DFT results

When ordinary oxygen site in the vicinity of the interface of amorphous Al₂O₃ on amorphous InGa₃Zn₂O₈ (1.2 Å into the amorphous Al2O3 from interface 2, total charge +1, reaction: O-H → H on another O, sought towards the channel's middle) is calculated with HISS + transition-state theory with a kT/h prefactor (remark: one path at one site in one model; not checked against measurements), the log10 of the zero-point-corrected forward rate per second (at 125 °C) is 2.8 and the log10 of the zero-point-corrected forward rate per second (at 400 °C) is 7.2. When MoCl5 adsorbed on a-SiO₂ (F coverage: 4.1 nm⁻²) (A = 1.45 nm², P = 10 Pa) is calculated with transition-state theory on HSE06-D3(BJ)//r2SCAN+rVV10 (remark: not checked against measurements; one patch of a glass that a learned potential made; the slab has a lower form), the log10 of the equilibrium fractional coverage by the intact molecule, ignoring reactions (250 °C) is -5.6. When the gas-phase dissociation HfH(iPr)3 → HfH(iPr)2 + iPr is calculated with B2GP-PLYP-D3(BJ)//ωB97X-D3(BJ) (remark: not checked against measurements), the bond dissociation energy at 0 K is 3.25 eV. When the aqueous cleavage of the As-O bond of As(OH)2-OAs(OH)2 (a cluster model of the native oxide of a III-V compound of As) by HCl (extra explicit H2O: 3, etchant: 1 mol/L, preassociated, pathway: direct, no adduct) is calculated with r2SCAN-D4/SMD//B3LYP-D4 (remark: this method missed its lab check), the Gibbs energy of the reactant complex relative to the separated reactants (25 °C) is 8.1 kJ/mol, the Gibbs energy of the transition state relative to the separated reactants (As-Cl forms, As-O breaks and H transfer, 25 °C) is 41.8 kJ/mol and the Gibbs energy of the product complex relative to the separated reactants (25 °C) is 7.5 kJ/mol. We ran rev-vdW-DF2 on r2SCAN+rVV10 geometries on a lone N atom on a single substrate-free layer of pristine 2D h-BN (remark: r2SCAN+rVV10 missed the one such barrier measured; bonds of the sheet break open; the atom probably desorbs more easily than it passes; changing places with one of the sheet's atoms may be far easier; changing places with one of the sheet's atoms is probably far easier; partly strain, at r2SCAN+rVV10's lattice constant) and found that its barrier to pass through the sheet from where it lands is 2.28 eV. When one tin atom on an unsupported, defect-free monolayer of 1H-MoTe₂ is calculated with HSE06+rVV10 on r2SCAN+rVV10 geometries (remark: not checked against measurements; the top is a crossing of two electronic states; a trap on the path costs more to leave; assumes that the spin changes freely), the barrier to pass through the sheet from where it lands is 2.02 eV. We ran HSE06 on r2SCAN geometries on a single La impurity in carbon-doped silicon oxide (SiCOH) with 25% CH₂ bridging (charge +2, Fermi level at the gap centre, ⟨lowest-energy site⟩ averaged over the simulation cells) (remark: not checked against measurements; the glass is a bond-switching model) and found that its solution energy (against a free La atom) is -3.33 eV. We ran r2SCAN+rVV10 on lone platinum atom on a free-standing one-layer 1T-HfS₂ membrane with one missing S atom in the top face (where the adatom comes to rest after approaching the upper face) (remark: this method missed its lab check) and found that its height above the sheet's mid-plane is 1.55 Å. We ran hybrid DFT (HSE06) on the Hf self-interstitial in m-HfO₂ (charge -1, spin 1/2, about C1 symmetry, nucleus: Hf with 7 O at 2.04 to 2.25 Å, 5.16 Å from the atom with the most spin) (remark: hardly checked against measurements for such a metal; the orbital term is left out, and may be large; the isotropic part lacks core polarization) and found that its isotropic ¹⁷⁷Hf hyperfine coupling a is 19.7 MHz and its axial ¹⁷⁷Hf hyperfine coupling b (A∥ = a + 2b) is 0.46 MHz. We ran r2SCAN molecular dynamics on one impact of a neutral 4 eV Xe atom on clean Pt(111) (incident axis tilted 45° from the surface normal, two top-layer Pt atoms 1.53 and 1.54 Å off axis, slab T = 0 K, depth from the top host atom (+ below, − above)) (remark: one trajectory, not a mean) and found that its distance from the projectile to its nearest atom (at 1.3 fs) is 4.47 Å, its distance from the projectile to its nearest atom (at 27.2 fs) is 4.07 Å, its distance from the projectile to its nearest atom (at 53.7 fs) is 3.72 Å, its distance from the projectile to its nearest atom (at 80.2 fs) is 3.37 Å, its distance from the projectile to its nearest atom (at 107.2 fs) is 2.81 Å and its distance from the projectile to its nearest atom (at 136.3 fs) is 2.38 Å. When cleavage of the MoS–O bond in gas-phase MoOS is calculated with CCSD(T)//ωB97X-D3(BJ) (remark: not checked against measurements; some of this molecule's thresholds have a large triples correction), the bond dissociation energy at 0 K is 6.42 eV. We ran DFT (r2SCAN) on CaF2 [Fm-3m] (fluorite-type structure, in tension along [111], other stresses relaxed) and found that its distance between the Ca-F neighbours that the load stretches most (at 0% tensile strain) is 2.353 Å, its distance between the Ca-F neighbours that the load stretches most (at 1% tensile strain) is 2.372 Å, its distance between the Ca-F neighbours that the load stretches most (at 2.5% tensile strain) is 2.400 Å, its distance between the Ca-F neighbours that the load stretches most (at 5% tensile strain) is 2.453 Å, its distance between the Ca-F neighbours that the load stretches most (at 7.5% tensile strain) is 2.511 Å and its distance between the Ca-F neighbours that the load stretches most (at 10% tensile strain) is 2.572 Å. We ran ωB97X-D3(BJ) on gaseous BBr3(OMe2)⁺ (doublet, cation of: tribromo(dimethyl ether)boron) and found that its largest Br-B-O angle is 114 degrees. We ran scalar-relativistic r2SCAN on an isolated pair of neutral C and Mo atoms (lowest electronic state found, positive if the Mo end is positive) and found that its dipole moment (1.5 Å apart) is 4.97 D. We ran HSE06 ΔSCF on r2SCAN geometries on a Ga atom (neighbours O at 1.83, 1.85 and 1.93 Å; H at 1.55 Å; nearest metal Ga at 2.73 Å; 1.55 Å from the defect) at an O vacancy holding one H (charge +1; as H on metal; the missing O was bonded to 3 In and 1 Ga; nearest metals Ga at 1.9 Å, In at 2.5 Å, In at 2.5 Å, In at 2.6 Å and Ga at 3.3 Å) in InGaZnO₄ in a low-density amorphous state at 5.53 g/cm³ (remark: not checked against measurements; a learned potential made the glass; without the cell's charged background, about 0.2 eV higher per unit of positive charge) and found that its core-level Ga 2p binding-energy shift (relative to its element's mean in the defect-free film) is 0.32 eV. We ran HSEsol on Li on Mg's site next to a vacancy of Mg in MgO [Fm-3m] (in its lowest form at each charge) (remark: the pair may not be bound; not checked against measurements) and found that its relaxation volume (charge -2, Fermi level at the valence band top) is 4.2 Å³ and its relaxation volume (charge -2, Fermi level at the conduction band bottom) is -16.1 Å³. We ran transition-state theory on r2SCAN+rVV10 on ZrCl4 adsorbed on clean W(110) (A = 1.13 nm², P = 10 Pa) (remark: the adsorbed molecule has a nearly broken bond) and found that its log10 of the equilibrium fractional coverage by the intact molecule, ignoring reactions (250 °C) is 0.0. We ran DFT (r2SCAN) on the complex formed by a Si antisite on the N site and an Al substitutional on Si in beta-Si₃N₄ (charge state +2, at the N site with 3 Si neighbors at 1.73 Å) (remark: such values missed their lab check; the frozen core may make Si's shifts 10 to 20% too large) and found that its initial-state Si 2p binding-energy shift from the perfect crystal (one atom 3.2 Å from the defect's centre, the higher in value of 2 sorts there) is 0.96 eV, its initial-state Si 2p binding-energy shift from the perfect crystal (one atom 3.3 Å from the defect's centre) is 0.65 eV, its initial-state Si 2p binding-energy shift from the perfect crystal (one atom 4.1 Å from the defect's centre, the lower in value of 2 sorts there) is 1.22 eV and its initial-state Si 2p binding-energy shift from the perfect crystal (one atom 4.1 Å from the defect's centre, the higher in value of 2 sorts there) is 1.34 eV. When hexagonal ZnO (P63mc) with I substituting for 2.78% of the O atoms (1.2×10²¹ cm⁻³) (neutral dopants in a periodic supercell, undoped r2SCAN lattice parameters, without SOC) is calculated with DFT (r2SCAN) (remark: not checked against measurements), the shift of the valence band edge on doping (aligned at the host's cores) is 0.024 eV, the spectral weight kept by the valence band edge is 89 %, the share of the valence band edge on I is 2.4 %, the shift of the conduction band edge on doping (aligned at the host's cores) is 0.031 eV, the spectral weight kept by the conduction band edge is 95 % and the share of the conduction band edge on I is 1.2 %. We ran r2SCAN-D4//ωB97X-D3(BJ) on the gas-phase ion-pair formation e⁻ + AsOCl2 → AsOCl⁺ + Cl⁻ + e⁻ (remark: not checked against measurements) and found that its thermochemical threshold energy at 0 K is 8.56 eV. We ran rev-vdW-DF2 on the reaction C2H2* → 2 CH* on Mo/Si-terminated tetragonal MoSi2(110) (remark: this method missed its lab check) and found that its activation barrier from the adsorbed reactant is 1.65 eV and its energy of the transition state relative to the gas-phase reactant is -1.47 eV. We ran rev-vdW-DF2 on the reaction Co(PF3)* → Co* + PF3* on Co/Si-terminated CoSi(100) and found that its Co-P distance in the transition state (breaking bond) is 3.86 Å, its magnitude of the transition state's imaginary frequency (rigid slab) is 72 cm-1, its net Bader charge on the adsorbate in the transition state is 0.05 e and its zero-point correction to the forward barrier is -0.01 eV. We ran optB88-vdW//rev-vdW-DF2 on tetragonal Pt₃Al [P4/mbm, No. 127] and found that its harmonic enthalpy of formation at 298 K is -0.702 eV/atom. We ran hybrid DFT (HSE06) on O_i in a-Ga₂O₃ (E_F = E_c, μ = ½E(O₂), O_a–O_b peroxo species when q = 0, r(O_a–Ga) = 1.86, 2.16 Å, r(O_b–Ga) = 1.90, 2.16 Å) (remark: a learned potential made the glass; not checked against measurements, and a related check on crystals missed; one site in one model) and found that its formation energy (charge 0) is 0.81 eV and its formation energy (charge -2) is -1.71 eV. We ran ωB97X-D3(BJ) (ωB97X-V for some structures) on the gas-phase reaction of Mo(N(CH₃)₂)4 with SiH₄ to form Mo(N(CH₃)₂)3(SiH₃) and HN(CH₃)₂ and found that its activation entropy at 298 K and 1 bar (from separated reactants, singlet path) is -154.1 J/(mol K) and its zero-point contribution to the activation enthalpy (from separated reactants, singlet path) is 0.8 kJ/mol. When the etch step *Ga + *NH2 + HF(g) → *Ga-F + NH3(g) (HF turning NH2 into NH3; once the site has reacted with 1 HF) on GaN(101̄0) facet whose top Ga atoms each carry one OH and whose top N atoms each carry one H (0.99 nm² surface cell) is calculated with RPBE//r2SCAN+rVV10 (remark: not checked against measurements), the adsorption energy before reaction (negative if bound) is -0.27 eV, the reaction energy (from the separated reactants to the separated products) is -0.40 eV, the reaction energy (from the separated reactants to the separated products, at the best site found) is -0.93 eV and the reaction energy (from the separated reactants to the adsorbed products, before desorption) is 0.04 eV. We ran rev-vdW-DF2//r2SCAN+rVV10 on Mo(110), with half a layer of O in threefold hollows (2×1) (1.12 nm² surface cell) and found that its work function is 5.33 eV. When the gas-phase reaction Sn(OEt)4 + H2O → Sn(OH)(OEt)3 + EtOH is calculated with ωB97M(2)//PBE0-D3(BJ) (remark: not checked against measurements; the saddle lies below the separated products; the reactants first form a complex; the barrier from the reactants' complex may be much higher), the activation enthalpy at 298 K (one step, from separated reactants) is -10.3 kJ/mol. When a free-standing (001) slab of monoclinic (P21/c) ZrO₂ with 4 cation layers (clean slab) is calculated with r2SCAN+rVV10 (remark: this method missed its lab check), the change from the bulk in the spacing between cation layers 1 and 2 (counted from the surface, mean of both faces) is 2.1 % and the change from the bulk in the spacing between cation layers 2 and 3 (counted from the surface, mean of both faces) is 2.2 %. When dissociation of adsorbed AlH₃(N(CH₃)₃) into adsorbed AlH₂(N(CH₃)₃) and an adsorbed H atom on the Al/Co-terminated (110) surface of CoAl is calculated with harmonic transition-state theory on r2SCAN+rVV10//rev-vdW-DF2 (remark: the same calculation in rev-vdW-DF2 missed its lab check on barriers; it probably has a faster way to split; the slab's lower magnetic state isn't used), the log10 of the forward rate constant in s⁻¹ (200 °C) is 12.9, the log10 of the forward rate constant in s⁻¹ (300 °C) is 13.0, the log10 of the forward rate constant in s⁻¹ (400 °C) is 13.0, the log10 of the backward rate constant in s⁻¹ (300 °C, per site at unit coverages) is 9.8 and the log10 of the reaction probability per collision from the gas (300 °C) is 0.0. We ran r2SCAN+rVV10 on Ru(EtCp)2 adsorbed on a free monolayer of MoS2 (coverage 0.72 × 10¹⁴ cm⁻², molecular state) and found that its deformation energy of the surface is 0.00 eV, its deformation energy of the adsorbate is 0.00 eV, its interaction energy of the deformed adsorbate and surface is -0.70 eV and its nonlocal dispersion term of the adsorption energy is -0.58 eV. When a two-atom system of uncharged Mo and Pd in free space (zero of energy at infinitely separated atoms, lowest electronic state obtained) is calculated with scalar-relativistic Hartree-Fock (remark: not checked against measurements), the interaction energy (1.3 Å apart) is 49.21 eV, the interaction energy (1.4 Å apart) is 31.98 eV, the interaction energy (1.5 Å apart) is 21.43 eV, the interaction energy (1.6 Å apart) is 14.80 eV, the interaction energy (1.8 Å apart) is 6.659 eV and the interaction energy (2 Å apart) is 3.189 eV.